DFT results

## Sr2ZnP2 (Ibam, #72)
MACE-MPA-0 (machine-learned potential) results
formation energy: -0.94 eV per atom

## CdHg5Se6 (P31m, #157)
r2SCAN meta-GGA results
formation energy: -0.32 eV per atom

## Ag3Cu4 (R-3m, #166)
MACE-MPA-0 (machine-learned potential) results
formation energy: 0.09 eV per atom

## Mg3Al2SiO8 (Cm, #8)
MACE-MPA-0+D3(BJ) (machine-learned potential) results
formation energy: -2.90 eV per atom

## La4IrRh3Au2 (Cm)
BLYP results
remark: doubtful: it includes the strain energy of another functional's geometry
formation energy: -0.83 eV per atom

## Rh2AsSb (P2_1/c, #14)
r2SCAN+SOC results
remark: doubtful: it includes the strain energy of another functional's geometry
formation energy: -0.50 eV per atom

## RhPd2Cu5 (I4/mmm)
DFT-LDA results
remark: doubtful: it includes the strain energy of another functional's geometry
formation energy: 0.03 eV per atom

## V3Ga2N (P4_132, #213)
mBEEF results
remark: doubtful: it includes the strain energy of another functional's geometry
formation energy: -0.69 eV per atom